First-principles data

PBEsol, quasi-harmonic to first order gives LiTiO2 in I41/amd a PBEsol linear thermal expansion coefficient along the c axis at 300 K of 17.4 ppm/K.

PBEsol, quasi-harmonic to first order predicts that NbBO4 in I4_1/amd has a PBEsol linear thermal expansion coefficient along the c axis at 300 K of 3.0 ppm/K.